Computed values

Within MS2, zinc-blende GeSn (remark: doubtful) is found to have a density of states within about 0.2 eV of the Fermi energy of 0.018 states/eV per atom.